| Crystal | Symmetry | System | Method | Remark | Result |
|---|---|---|---|---|---|
| isolated Y atom on suspended single-layer h-BN containing a hexavacancy whose 6 edge atoms are each passivated by one H | - | - | HSE06+rVV10 on r²SCAN+rVV10 geometries | not checked against measurements; assumes that the spin changes freely | permeation barrier across the sheet, referenced to the landing site 0.76 eV |
| LaSi2 | I41/amd | migration of a lattice Si atom into a neighboring V_Si site, jump vector (0, 0, -0.17) in fractional coordinates, jump length 2.34 Å | RPBE + a wind-force scattering model | the same calculation in r2SCAN missed its lab check; may not be converged; its sign is often wrong in transition metals | wind effective valence times resistivity, K, with the current parallel to the atomic jump (negative sign for a wind force along the electron flow) -305 micro-ohm cm |
| gas-phase dissociation ZrCp2Cl⁺ → ZrCp2 + Cl⁺ | - | - | ωB97M-V//ωB97X-D3(BJ) | not checked against measurements | energy of dissociation at 0 K 12.15 eV |
| gas-phase dipolar dissociation e⁻ + MoCl(CO)3 → MoCl(CO)2⁻ + CO⁺ + e⁻ | - | - | r²SCAN-D4//ωB97X-D3(BJ) | not checked against measurements | thermochemical onset at 0 K 13.44 eV |
| β-Si3N4 | P63/m | Ge on N's site, charge +2, spin 1/2, on the N site with 3 Si at a mean 1.73 Å, about C1 symmetry, nucleus: N with 3 Si at 1.71 to 1.74 Å, 2.95 Å from the atom with the most spin | hybrid DFT (HSE06) | this charge is never the stable one | p-orbital spin population in the atom's PAW sphere 0.051 electrons |
| a-InGaZnO4 (low density, 4.75 g/cc) | - | O atom (bonded to 2 In, 1 Ga and 1 Zn at 1.92 to 2.44 Å), no defects, quench #5 | DFT (r2SCAN) | such values missed their lab check; a learned potential made the glass | C_Q(¹⁷O) -2.47 MHz; EFG asymmetry parameter η 0.40 |
| aqueous-phase [Zr(C4H3O6)(OH)(H2O)3] | - | pentagonal bipyramidal, singlet, ligand bound by 1 alcohol O and 2 carboxyl O, protonated at alcohol O; ligand, in any protonation state: L-tartrate | ωB97M-V/SMD//B3LYP-D4 with no outer waters | - | net atomic charge of zirconium from intrinsic atomic orbitals 1.71 e; intrinsic atomic orbital charge on the L-tartrate ligand -1.91 e; average IAO charge per water ligand 0.19 e; IAO fragment charge of the hydroxido ligand -0.37 e; most positive H atomic charge (IAO) 0.442 e |
| m-HfO2 | - | Tc substituting for Hf, spin state with total moment 2 μB for defect charge -1 and 1 μB for defect charge -2 | hybrid DFT (HSE06) | such barriers missed their lab check, and real ones can be far lower | classical activation energy for electron capture at charge -1, from the CC diagram 0.00 eV; Marcus electron-capture barrier, q = -1 0.00 eV |